Computed values

## near-interface C dangling bond (three C–Si back bonds) in model 3 of polar-face 4H-SiC/SiO2 after F addition, interface 2 (SiO2 on the carbon face, (000-1), of 4H-SiC), 0.9 Å into the 4H-SiC
DFT-r2SCAN results
remark: one site in one model; shallow levels aren't counted; a lower structure may be missing; a nearby site is lower; a lower state of another sort isn't counted; includes a wider rearrangement of the stack
stable charge with the Fermi level at the VBM of 4H-SiC: 0.00 e
stable charge with the Fermi level at the CBM of 4H-SiC: -2 e